Relaxed structures from a DFT study of these cases:
- bis(ethylbenzene)molybdenum adsorbed on amorphous WO3 with 4.1 OH per nm² (a model of tungsten's native oxide)
- the reaction Mo(PhEt)2 → Mo(PhEt)* + PhEt (Mo(PhEt)2 = bis(ethylbenzene)molybdenum) on amorphous WO3 with 4.1 OH per nm² (a model of tungsten's native oxide)
- the reaction O-H* + Mo(PhEt)2 → O-Mo(PhEt)(PhEt·H)* (Mo(PhEt)2 = bis(ethylbenzene)molybdenum) on amorphous WO3 with 4.1 OH per nm² (a model of tungsten's native oxide)
- the reaction Mo(PhEt)2 → C16H19Mo* + H* (by C-H scission; Mo(PhEt)2 = bis(ethylbenzene)molybdenum) on amorphous WO3 with 4.1 OH per nm² (a model of tungsten's native oxide)

They can include metastable forms and reference structures, such as a clean host or a free molecule. Learned potentials proposed many of the starting structures, and made any amorphous part.

A slab (C16H26MoO75W24), relaxed in r2SCAN+rVV10 with the first 41 atoms held:
142
Lattice="13 0 0 -6.5 11.2583 0 0 0 35" pbc="T T F"
O 9.265 6.312 6
O 4.03 7.802 6.834
O 5.082 1.396 6.901
O 6.802 7.093 6.996
W 8.525 6.497 7.505
O 9.619 2.319 7.848
W 5.19 7.299 7.954
O -4.59 11.031 8.09
O 8.461 4.839 8.161
O -3.351 7.589 8.39
W 5.209 1.922 8.495
O -0.436 8.037 8.542
O 4.078 3.421 8.591
O 6.772 2.964 8.651
O 0 2.267 8.779
O 4.562 5.848 8.786
O 1.914 5.646 9.039
W 8.707 3.062 9.056
O 5.324 8.605 9.173
O 6.236 0.538 9.312
O -2.498 9.728 9.434
O 3.776 1.086 9.534
O 7.17 6.813 9.628
W -1.751 8.041 9.59
W 3.144 4.679 9.686
W -3.952 10.958 9.659
O -5.116 9.355 10.006
O -2.032 6.262 10.066
O 8.383 1.628 10.191
O 9.856 3.882 10.182
O 2.038 3.284 10.321
W 0.402 2.379 10.408
O 1.269 0.734 10.642
O -0.513 4.042 10.75
W 6.707 8.163 10.662
W 7.045 0.512 11.014
O 11.819 1.503 11.228
O 2.555 7.682 11.188
O 1.342 10.29 11.179
O 3.686 5.254 11.292
O -0.996 8.367 11.286
O 5.685 9.838 11.321
W -1.925 4.934 11.436
O 5.278 7.298 11.65
O 5.378 0.184 11.765
O -3.5 10.385 11.807
O 9.241 5.717 12.035
O 7.747 7.874 12.203
W 5.131 11.241 12.225
W 3.584 7.015 12.346
O -1.002 6.111 12.436
O 7.248 1.68 12.513
O 3.242 1.665 12.69
O 3.477 10.962 12.731
O 10.644 3.737 12.785
O 0.665 2.852 12.86
W 3.895 0.121 12.972
W -0.707 8.145 13.161
O 1.004 8.661 13.333
W 8.745 6.8 13.357
O -2.716 7.687 13.425
O 2.4 6.009 13.517
O 3.588 8.439 13.566
O -1.36 9.679 13.683
O 6.143 11.213 13.671
O 4.684 5.845 14.145
O 7.276 5.847 14.077
O 5.329 0.92 14.265
W 6.821 1.898 14.327
O 8.634 2.9 14.351
O 6.092 3.481 14.393
W 2.434 9.769 14.411
O 1.427 11.239 14.422
W 0.748 3.258 14.543
O 10.965 1.766 14.642
O -3.671 10.877 14.584
W 10.175 3.713 14.684
O 9.718 5.461 14.659
O 2.632 3.5 14.756
O -0.876 4.072 14.792
O -0.565 7.119 14.813
O 8.181 8.189 14.834
H -1.356 6.571 14.945
W 3.121 5.305 15.134
H 0.512 5.796 15.403
O 3.962 10.48 15.363
O 0.466 1.768 15.481
W 6.127 5.458 15.502
W 11.786 0.506 15.637
O 1.132 5.046 15.566
W -4.674 9.774 15.625
O 1.836 8.947 15.805
H -0.627 10.659 16.009
O 6.698 10.46 16.104
O 7.137 1.804 16.227
O 4.476 4.666 16.229
H 2.337 7.532 16.166
O 2.905 6.719 16.295
O 6.139 6.935 16.337
O 10.196 3.49 16.544
H 7.32 3.508 16.645
H 7.32 0.98 16.706
O 7.214 4.486 16.653
H -0.369 8.319 16.756
H 10.641 2.763 17.023
C -0.93 10.386 17.011
O -3.843 9.505 17.083
O 11.416 1.089 17.211
H -2.428 6.529 17.42
C -0.803 9.044 17.432
H 9.167 0.465 17.531
H 4.937 1.127 17.571
C 5.022 0.095 17.889
H 2.97 9.289 17.905
C 8.817 0.02 18.452
C -2.404 6.448 18.509
H -0.269 6.735 18.694
C -1.227 8.636 18.719
C 2.512 9.896 18.676
H -2.379 5.388 18.762
H -3.335 6.876 18.885
Mo 0.29 10.359 18.954
C -1.188 7.182 19.085
H 2.197 7.284 19.156
C -1.898 10.963 19.182
H 8.018 1.875 19.255
C 8.187 0.821 19.438
C -1.77 9.614 19.592
H 4.2 0.441 19.866
H 4.481 7.912 19.947
C 2.074 9.279 19.878
C 2.32 7.816 20.104
H -1.161 7.075 20.173
H -2.081 9.322 20.588
C 7.768 0.226 20.656
C 3.725 7.559 20.65
H 3.888 6.493 20.811
H 1.567 7.423 20.794
C 1.463 10.095 20.871
H 7.271 0.825 21.409
H 3.878 8.078 21.599
H 1.111 9.639 21.789

A slab (C16H26MoO75W24), relaxed in r2SCAN+rVV10 with the first 41 atoms held:
142
Lattice="13 0 0 -6.5 11.2583 0 0 0 35" pbc="T T F"
O 9.265 6.312 6
O 4.03 7.802 6.834
O 5.082 1.396 6.901
O 6.802 7.093 6.996
W 8.525 6.497 7.505
O 9.619 2.319 7.848
W 5.19 7.299 7.954
O -4.59 11.031 8.09
O 8.461 4.839 8.161
O -3.351 7.589 8.39
W 5.209 1.922 8.495
O -0.436 8.037 8.542
O 4.078 3.421 8.591
O 6.772 2.964 8.651
O 0 2.267 8.779
O 4.562 5.848 8.786
O 1.914 5.646 9.039
W 8.707 3.062 9.056
O 5.324 8.605 9.173
O 6.236 0.538 9.312
O -2.498 9.728 9.434
O 3.776 1.086 9.534
O 7.17 6.813 9.628
W -1.751 8.041 9.59
W 3.144 4.679 9.686
W -3.952 10.958 9.659
O -5.116 9.355 10.006
O -2.032 6.262 10.066
O 8.383 1.628 10.191
O 9.856 3.882 10.182
O 2.038 3.284 10.321
W 0.402 2.379 10.408
O 1.269 0.734 10.642
O -0.513 4.042 10.75
W 6.707 8.163 10.662
W 7.045 0.512 11.014
O 11.819 1.503 11.228
O 2.555 7.682 11.188
O 1.342 10.29 11.179
O 3.686 5.254 11.292
O -0.996 8.367 11.286
O 5.69 9.839 11.326
W -1.923 4.937 11.435
O 5.276 7.299 11.651
O 5.379 0.19 11.766
O -3.501 10.392 11.808
O 9.242 5.722 12.031
O 7.749 7.872 12.196
W 5.135 11.242 12.23
W 3.583 7.012 12.345
O -1.002 6.113 12.441
O 7.252 1.681 12.511
O 3.251 1.674 12.692
O 3.483 10.954 12.737
O 10.641 3.739 12.781
O 0.665 2.843 12.861
W 3.895 0.126 12.973
W -0.71 8.142 13.167
W 8.742 6.8 13.355
O -2.72 7.689 13.436
O 1.004 8.65 13.352
O 2.394 6 13.507
O 3.585 8.43 13.576
O -1.362 9.683 13.668
O 6.144 11.218 13.679
O 4.678 5.835 14.134
O 7.272 5.843 14.067
O 5.334 0.913 14.274
W 6.825 1.891 14.322
O 8.636 2.904 14.344
O 6.092 3.472 14.395
W 2.435 9.757 14.422
O 1.428 11.225 14.411
W 0.742 3.259 14.542
O 10.96 1.77 14.645
O -3.676 10.888 14.583
W 10.172 3.72 14.679
O 9.709 5.465 14.657
O 2.624 3.494 14.764
O -0.88 4.078 14.781
O -0.574 7.144 14.834
O 8.146 8.206 14.804
H -1.378 6.625 14.997
W 3.114 5.304 15.129
H 0.505 5.801 15.395
O 3.968 10.479 15.359
O 0.454 1.778 15.494
W 6.12 5.456 15.491
W 11.776 0.513 15.645
O 1.125 5.052 15.558
W -4.691 9.78 15.61
O 1.849 8.967 15.841
H -0.393 10.297 15.993
O 6.694 10.478 16.12
O 7.175 1.792 16.212
O 4.471 4.662 16.222
H 2.348 7.546 16.173
O 2.907 6.723 16.276
O 6.132 6.935 16.321
O 10.202 3.507 16.54
H 7.3 3.508 16.634
O 7.203 4.486 16.648
H 7.358 0.977 16.706
H 5.029 1.033 17.04
H 10.639 2.775 17.017
C -0.845 10.216 16.972
O -3.853 9.479 17.057
O 11.386 1.092 17.219
H -0.351 8.127 17.199
C 5.042 0.088 17.569
H 2.451 1.487 17.614
C -0.839 8.979 17.652
H 9.281 0.213 17.778
H 8.453 2.489 18.129
H 2.707 9.06 18.402
C 2.323 1.335 18.689
C 2.282 11.17 18.691
C 4.426 0.001 18.839
H 1.713 0.44 18.828
C -1.433 8.882 18.932
Mo 0.121 10.518 19.037
H 1.774 2.191 19.084
C 2.268 9.799 19.059
H 4.275 2.094 19.21
C 8.335 2.36 19.204
C 3.684 1.19 19.379
C 8.193 0.901 19.524
H 7.429 2.899 19.495
H -1.412 7.941 19.467
C -2.046 10.018 19.521
H 10.464 2.432 19.612
H 9.666 4.011 19.634
C 9.555 2.961 19.906
C 1.654 9.404 20.273
H 3.553 1.084 20.459
H 1.617 8.357 20.545
H -2.498 9.938 20.502
C 7.547 0.485 20.717
H 9.462 2.89 20.992
C 1.03 10.375 21.097
H 7.059 1.224 21.341
H 0.521 10.069 22.002

A slab (C16H26MoO75W24), relaxed in r2SCAN+rVV10 with the first 41 atoms held:
142
Lattice="13 0 0 -6.5 11.2583 0 0 0 35" pbc="T T F"
O 9.265 6.312 6
O 4.03 7.802 6.834
O 5.082 1.396 6.901
O 6.802 7.093 6.996
W 8.525 6.497 7.505
O 9.619 2.319 7.848
W 5.19 7.299 7.954
O -4.59 11.031 8.09
O 8.461 4.839 8.161
O -3.351 7.589 8.39
W 5.209 1.922 8.495
O -0.436 8.037 8.542
O 4.078 3.421 8.591
O 6.772 2.964 8.651
O 0 2.267 8.779
O 4.562 5.848 8.786
O 1.914 5.646 9.039
W 8.707 3.062 9.056
O 5.324 8.605 9.173
O 6.236 0.538 9.312
O -2.498 9.728 9.434
O 3.776 1.086 9.534
O 7.17 6.813 9.628
W -1.751 8.041 9.59
W 3.144 4.679 9.686
W -3.952 10.958 9.659
O -5.116 9.355 10.006
O -2.032 6.262 10.066
O 8.383 1.628 10.191
O 9.856 3.882 10.182
O 2.038 3.284 10.321
W 0.402 2.379 10.408
O 1.269 0.734 10.642
O -0.513 4.042 10.75
W 6.707 8.163 10.662
W 7.045 0.512 11.014
O 11.819 1.503 11.228
O 2.555 7.682 11.188
O 1.342 10.29 11.179
O 3.686 5.254 11.292
O -0.996 8.367 11.286
O 5.693 9.842 11.336
W -1.925 4.94 11.441
O 5.274 7.303 11.653
O 5.372 0.181 11.758
O -3.512 10.385 11.803
O 9.255 5.701 12.034
O 7.745 7.862 12.198
W 5.137 11.245 12.237
W 3.583 7.006 12.341
O -1.003 6.118 12.443
O 7.233 1.679 12.517
O 3.258 1.679 12.696
O 3.483 10.953 12.74
O 10.68 3.728 12.8
O 0.648 2.862 12.91
W 3.899 0.125 12.955
W -0.716 8.152 13.168
W 8.742 6.793 13.352
O -2.724 7.689 13.418
O 0.994 8.673 13.351
O 2.383 6.002 13.515
O 3.571 8.42 13.581
O -1.379 9.684 13.687
O 6.144 11.226 13.689
O 7.261 5.829 14.045
O 4.669 5.816 14.115
O 5.32 0.892 14.293
W 6.817 1.864 14.332
O 8.624 2.902 14.313
O 6.077 3.445 14.426
W 2.448 9.761 14.423
O 1.438 11.244 14.431
W 0.724 3.266 14.591
O -3.717 10.876 14.558
O 10.943 1.766 14.677
W 10.157 3.707 14.675
O 9.703 5.458 14.668
O 2.607 3.494 14.817
O -0.896 4.08 14.849
O -0.583 7.141 14.828
H -1.374 6.59 14.943
O 8.177 8.18 14.856
W 3.1 5.313 15.128
O 3.982 10.468 15.339
H 0.5 5.83 15.392
O 0.443 1.773 15.539
W 6.111 5.435 15.463
O 1.113 5.077 15.57
W -4.677 9.771 15.615
W 11.776 0.51 15.666
O 1.868 8.969 15.847
H -0.37 10.104 16.098
O 6.716 10.452 16.127
O 7.191 1.808 16.232
O 4.471 4.672 16.217
H 2.379 7.563 16.174
O 2.919 6.726 16.284
O 6.137 6.92 16.295
H 4.32 0.501 16.492
O 10.138 3.495 16.546
H 7.722 1.09 16.591
H 7.352 3.512 16.621
O 7.213 4.487 16.628
H 10.551 2.76 17.035
H -2.018 6.162 17.122
O -3.759 9.523 17.09
C -0.652 10.375 17.106
O 11.358 1.033 17.248
C 4.854 0.095 17.345
H 8.536 6.384 17.35
H 2.552 1.279 17.991
C -2.431 6.699 17.967
H 4.316 3.073 18.052
C -3.816 6.817 18.1
H 0.799 9.072 18.066
C 0.016 9.799 18.233
H 6.804 8.176 18.254
Mo -2.16 9.407 18.416
C 4.372 0.386 18.643
C 3.243 1.355 18.837
H 6.623 5.732 18.812
C 3.762 2.79 18.947
H -0.509 6.94 18.93
C -1.565 7.169 18.971
H 2.936 3.494 19.066
C -4.366 7.571 19.147
C 7.156 7.8 19.219
C 6.392 6.511 19.539
H 5.317 6.691 19.505
C -0.347 10.191 19.541
H 2.677 1.082 19.732
H 4.429 2.899 19.805
C -1.487 11.018 19.757
H 6.941 8.565 19.968
C -2.112 7.851 20.084
C -3.504 8.125 20.108
H 0.13 9.712 20.388
H 6.653 6.139 20.532
H -1.825 11.236 20.762
H -1.498 8.1 20.938
H -3.922 8.673 20.945

A slab (C16H26MoO75W24), relaxed in r2SCAN+rVV10 with the first 41 atoms held:
142
Lattice="13 0 0 -6.5 11.2583 0 0 0 35" pbc="T T F"
O 9.265 6.312 6
O 4.03 7.802 6.834
O 5.082 1.396 6.901
O 6.802 7.093 6.996
W 8.525 6.497 7.505
O 9.619 2.319 7.848
W 5.19 7.299 7.954
O -4.59 11.031 8.09
O 8.461 4.839 8.161
O -3.351 7.589 8.39
W 5.209 1.922 8.495
O -0.436 8.037 8.542
O 4.078 3.421 8.591
O 6.772 2.964 8.651
O 0 2.267 8.779
O 4.562 5.848 8.786
O 1.914 5.646 9.039
W 8.707 3.062 9.056
O 5.324 8.605 9.173
O 6.236 0.538 9.312
O -2.498 9.728 9.434
O 3.776 1.086 9.534
O 7.17 6.813 9.628
W -1.751 8.041 9.59
W 3.144 4.679 9.686
W -3.952 10.958 9.659
O -5.116 9.355 10.006
O -2.032 6.262 10.066
O 8.383 1.628 10.191
O 9.856 3.882 10.182
O 2.038 3.284 10.321
W 0.402 2.379 10.408
O 1.269 0.734 10.642
O -0.513 4.042 10.75
W 6.707 8.163 10.662
W 7.045 0.512 11.014
O 11.819 1.503 11.228
O 2.555 7.682 11.188
O 1.342 10.29 11.179
O 3.686 5.254 11.292
O -0.996 8.367 11.286
O 5.668 9.841 11.299
W -1.921 4.941 11.427
O 5.266 7.307 11.648
O 5.395 0.156 11.783
O -3.485 10.359 11.81
O 9.239 5.707 12.029
O 7.742 7.869 12.207
W 5.12 11.239 12.213
O -0.995 6.111 12.425
W 3.579 7.026 12.361
O 7.255 1.696 12.51
O 3.243 1.64 12.642
O 3.458 10.98 12.722
O 0.59 2.696 12.797
O 10.659 3.729 12.778
W 3.896 0.109 12.971
W -0.694 8.166 13.161
O 1.025 8.785 13.259
W 8.768 6.804 13.351
O -2.706 7.702 13.355
O 2.32 6.087 13.556
O 3.6 8.466 13.551
O 6.137 11.176 13.653
O -1.352 9.67 13.76
O 4.628 5.86 14.114
O 7.268 5.882 14.08
O 5.322 0.952 14.257
W 6.818 1.918 14.32
W 2.386 9.799 14.339
O 7.922 0.039 14.431
O 8.682 2.897 14.407
O 6.116 3.513 14.365
O 2.593 3.573 14.37
W 0.752 3.171 14.466
O 11.071 1.822 14.614
O 9.727 5.454 14.625
O -3.677 10.892 14.582
W 10.222 3.722 14.662
O -0.733 4.214 14.697
H -0.665 6.172 14.668
O -0.466 7.126 14.724
O 8.242 8.184 14.856
W 3.038 5.282 15.107
O 3.945 10.53 15.331
O 0.543 1.7 15.441
W 6.073 5.502 15.451
W 11.796 0.486 15.612
W -4.663 9.78 15.63
O 1.827 8.984 15.754
O 1.354 4.547 16.029
H -0.614 10.641 16.025
H 2.216 7.557 16.062
O 6.684 10.427 16.087
O 7.095 1.842 16.231
O 4.407 4.655 16.161
O 2.7 6.696 16.237
O 6.044 6.977 16.29
O 10.377 3.56 16.523
H 0.746 5.15 16.476
H 7.332 1.028 16.702
H 7.205 3.555 16.652
O 7.112 4.533 16.654
H -0.423 8.291 16.725
H 10.78 2.8 16.988
C -0.9 10.366 17.032
O -3.84 9.555 17.1
O 11.451 1.097 17.184
H -1.016 6.157 17.248
C -0.81 9.012 17.43
H 9.16 0.646 17.609
H 5.03 1.118 17.622
H 3.084 9.461 17.735
C 5.099 0.082 17.93
H 0.537 6.522 18.042
C -0.496 6.203 18.209
C 8.85 0.095 18.488
H -0.484 5.196 18.628
C 2.615 9.966 18.57
C -1.205 8.606 18.726
H 2.569 7.322 18.808
Mo 0.371 10.297 18.938
C -1.206 7.162 19.154
C -1.792 10.95 19.23
H -2.253 6.854 19.254
H 7.98 1.819 19.481
C 8.207 0.763 19.558
C -1.678 9.597 19.627
C 2.245 9.217 19.717
C 2.594 7.76 19.809
H 4.744 8.046 19.79
H 4.345 0.432 19.932
H -0.772 7.092 20.157
H 1.845 7.24 20.414
C 3.988 7.559 20.408
H 4.234 6.498 20.466
H -1.965 9.306 20.631
C 7.835 0.03 20.715
C 1.609 9.896 20.791
H 4.048 7.983 21.413
H 7.319 0.526 21.528
H 1.3 9.335 21.665

A slab (C16H26MoO75W24), relaxed in r2SCAN+rVV10 with the first 41 atoms held:
142
Lattice="13 0 0 -6.5 11.2583 0 0 0 35" pbc="T T F"
O 9.265 6.312 6
O 4.03 7.802 6.834
O 5.082 1.396 6.901
O 6.802 7.093 6.996
W 8.525 6.497 7.505
O 9.619 2.319 7.848
W 5.19 7.299 7.954
O -4.59 11.031 8.09
O 8.461 4.839 8.161
O -3.351 7.589 8.39
W 5.209 1.922 8.495
O -0.436 8.037 8.542
O 4.078 3.421 8.591
O 6.772 2.964 8.651
O 0 2.267 8.779
O 4.562 5.848 8.786
O 1.914 5.646 9.039
W 8.707 3.062 9.056
O 5.324 8.605 9.173
O 6.236 0.538 9.312
O -2.498 9.728 9.434
O 3.776 1.086 9.534
O 7.17 6.813 9.628
W -1.751 8.041 9.59
W 3.144 4.679 9.686
W -3.952 10.958 9.659
O -5.116 9.355 10.006
O -2.032 6.262 10.066
O 8.383 1.628 10.191
O 9.856 3.882 10.182
O 2.038 3.284 10.321
W 0.402 2.379 10.408
O 1.269 0.734 10.642
O -0.513 4.042 10.75
W 6.707 8.163 10.662
W 7.045 0.512 11.014
O 11.819 1.503 11.228
O 2.555 7.682 11.188
O 1.342 10.29 11.179
O 3.686 5.254 11.292
O -0.996 8.367 11.286
O 5.688 9.837 11.325
W -1.923 4.934 11.44
O 5.28 7.294 11.647
O 5.374 0.185 11.757
O -3.506 10.392 11.798
O 9.235 5.716 12.041
O 7.741 7.879 12.215
W 5.128 11.24 12.227
W 3.587 7.006 12.337
O -1.003 6.115 12.438
O 7.243 1.666 12.528
O 3.253 1.688 12.661
O 3.473 10.951 12.732
O 10.653 3.743 12.796
O 0.657 2.857 12.891
W 3.889 0.139 12.954
W -0.718 8.155 13.162
O 0.998 8.665 13.345
W 8.738 6.799 13.36
O -2.723 7.686 13.422
O 2.411 5.994 13.506
O 3.587 8.426 13.568
O -1.381 9.686 13.67
O 6.131 11.222 13.676
O 4.692 5.821 14.144
O 7.272 5.851 14.088
O 5.312 0.903 14.271
W 6.811 1.862 14.341
O 8.626 2.902 14.335
O 6.09 3.448 14.442
W 2.442 9.757 14.405
O 1.443 11.235 14.433
O -3.72 10.91 14.542
W 0.734 3.257 14.572
O 10.944 1.765 14.665
W 10.157 3.713 14.691
O 9.715 5.467 14.669
O 2.618 3.482 14.808
O -0.892 4.064 14.831
O -0.583 7.128 14.814
H -1.373 6.572 14.922
O 8.206 8.199 14.873
W 3.127 5.294 15.127
H 0.52 5.844 15.283
O 3.976 10.463 15.337
O 0.435 1.766 15.515
O 1.119 5.087 15.506
W 6.129 5.441 15.519
W -4.677 9.809 15.617
W 11.764 0.508 15.66
O 1.878 8.943 15.822
O 6.689 10.462 16.115
O 7.176 1.76 16.239
O 4.479 4.66 16.238
H 2.38 7.54 16.151
O 2.917 6.705 16.288
O 6.141 6.918 16.356
H 7.748 1.059 16.568
H 7.36 3.505 16.645
O 10.152 3.491 16.551
O 7.233 4.479 16.658
H 10.553 2.753 17.049
H -0.694 6.127 17.027
H -2.951 7.205 17.067
O -3.799 9.616 17.067
O 11.337 1.047 17.235
H 0.54 9.338 17.436
H -0.041 3.483 17.659
H -1.713 10.349 17.771
C -1.251 6.182 17.951
C -2.526 6.792 17.973
H 2.989 9.971 18.105
H 1.312 5.502 18.337
C 0.128 9.418 18.434
H 1.465 3.035 18.472
H 2.214 7.625 18.474
C 0.498 3.525 18.607
C -1.148 9.998 18.623
H 4.252 8.978 18.82
C 3.27 9.418 19.003
C 0.673 4.978 19.054
C -0.652 5.676 19.134
C -3.232 6.903 19.195
H -4.194 7.398 19.216
H -0.08 2.95 19.333
C 2.241 8.328 19.309
Mo -1.191 7.88 19.467
C 0.867 8.894 19.532
H 3.355 10.131 19.826
C -1.725 10.041 19.915
H 1.175 5.022 20.025
H -2.722 10.44 20.046
H 2.543 7.756 20.191
C -1.371 5.793 20.355
C -2.654 6.399 20.386
C 0.285 8.961 20.827
C -1.004 9.523 21.022
H -0.922 5.431 21.272
H -3.179 6.5 21.328
H 0.823 8.545 21.671
H -1.443 9.537 22.012

A slab (C16H26MoO75W24), relaxed in r2SCAN+rVV10 with the first 41 atoms held:
142
Lattice="13 0 0 -6.5 11.2583 0 0 0 35" pbc="T T F"
O 9.265 6.312 6
O 4.03 7.802 6.834
O 5.082 1.396 6.901
O 6.802 7.093 6.996
W 8.525 6.497 7.505
O 9.619 2.319 7.848
W 5.19 7.299 7.954
O -4.59 11.031 8.09
O 8.461 4.839 8.161
O -3.351 7.589 8.39
W 5.209 1.922 8.495
O -0.436 8.037 8.542
O 4.078 3.421 8.591
O 6.772 2.964 8.651
O 0 2.267 8.779
O 4.562 5.848 8.786
O 1.914 5.646 9.039
W 8.707 3.062 9.056
O 5.324 8.605 9.173
O 6.236 0.538 9.312
O -2.498 9.728 9.434
O 3.776 1.086 9.534
O 7.17 6.813 9.628
W -1.751 8.041 9.59
W 3.144 4.679 9.686
W -3.952 10.958 9.659
O -5.116 9.355 10.006
O -2.032 6.262 10.066
O 8.383 1.628 10.191
O 9.856 3.882 10.182
O 2.038 3.284 10.321
W 0.402 2.379 10.408
O 1.269 0.734 10.642
O -0.513 4.042 10.75
W 6.707 8.163 10.662
W 7.045 0.512 11.014
O 11.819 1.503 11.228
O 2.555 7.682 11.188
O 1.342 10.29 11.179
O 3.686 5.254 11.292
O -0.996 8.367 11.286
O 5.673 9.849 11.301
W -1.917 4.939 11.419
O 5.268 7.315 11.654
O 5.399 0.15 11.794
O -3.487 10.352 11.821
O 9.235 5.698 12.037
O 7.74 7.868 12.216
W 5.127 11.243 12.217
W 3.581 7.002 12.343
O -0.997 6.114 12.426
O 7.239 1.718 12.506
O 3.253 1.637 12.649
O 3.463 10.974 12.723
O 0.594 2.692 12.815
O 10.672 3.728 12.783
W 3.9 0.102 12.973
W -0.703 8.156 13.157
O 1.017 8.779 13.255
W 8.761 6.8 13.351
O -2.712 7.696 13.36
O 2.321 6.084 13.58
O 3.586 8.453 13.556
O 6.141 11.172 13.664
O -1.358 9.659 13.769
O 4.632 5.852 14.13
O 7.264 5.88 14.097
O 5.324 0.94 14.282
W 6.822 1.903 14.314
W 2.393 9.781 14.314
O 7.929 0.039 14.415
O 8.686 2.893 14.388
O 6.114 3.495 14.417
O 2.601 3.561 14.396
W 0.756 3.163 14.482
O 11.071 1.812 14.617
O 9.726 5.45 14.637
O -3.683 10.893 14.586
W 10.222 3.721 14.651
O -0.73 4.208 14.712
H -0.65 6.157 14.651
O -0.464 7.113 14.724
O 8.246 8.185 14.876
W 3.037 5.278 15.114
O 3.949 10.522 15.331
O 0.54 1.694 15.46
W 6.074 5.496 15.472
W 11.793 0.477 15.612
W -4.659 9.784 15.641
O 1.841 8.99 15.75
O 1.353 4.537 16.045
H 2.218 7.544 16.038
O 6.687 10.421 16.102
H -0.405 10.573 16.059
O 7.156 1.816 16.237
O 4.408 4.665 16.187
O 2.679 6.684 16.267
O 6.046 6.968 16.322
O 10.365 3.544 16.521
H 0.734 5.151 16.459
H 7.712 1.094 16.551
H 7.266 3.561 16.627
O 7.133 4.533 16.668
H -0.459 8.188 16.671
H 10.775 2.775 16.964
C -0.778 10.285 17.032
H -1.161 6.081 17.113
O -3.817 9.576 17.109
O 11.425 1.078 17.189
C -0.818 8.916 17.386
H 9.327 0.289 17.741
H 5.325 1.056 17.67
H 3.078 9.083 17.761
C 5.274 0.011 17.944
H 0.341 6.331 18.039
C -0.72 6.074 18.112
H -0.805 5.057 18.497
C 2.639 9.58 18.616
C 2.468 10.983 18.592
H 2.391 6.932 18.736
C -1.298 8.503 18.651
H -2.512 6.826 19.023
C -1.439 7.053 19.027
Mo 0.419 10.045 18.977
C -1.695 10.873 19.217
H 4.63 7.485 19.649
C -1.713 9.503 19.571
C 8.353 0.387 19.683
H 8.194 1.456 19.651
C 2.207 8.804 19.726
C 2.47 7.327 19.751
H 4.492 0.362 19.935
H -1.105 6.925 20.062
H 4.052 5.952 20.299
C 3.872 7.027 20.287
H 1.713 6.829 20.365
H -2.052 9.206 20.557
C 1.6 9.476 20.823
C 1.42 10.887 20.805
H 4 7.412 21.301
H 7.426 0.12 21.633
H 1.244 8.899 21.668
